According to HSE06 on r²SCAN geometries, InAlP2 (P-4m2) with Zn on 6.25% of the In sites (6.8×10²⁰ cm⁻³) (ordered alloy, periodic array of neutral dopants, at the undoped r2SCAN lattice, no spin-orbit coupling) (remark: not checked against measurements) has an energy of the conduction valley at 0.21 of the way from Γ to Z relative to the band edge in the undoped host of 0.136 eV, a Δ energy of the conduction valley 0.21 of the way from Γ to Z above the CBM, doped vs. undoped of -0.010 eV, a separation of the R conduction valley above the conduction band edge in the pristine host of 0.327 eV and a doping-induced change in the R conduction-valley energy relative to the CBM of -0.011 eV.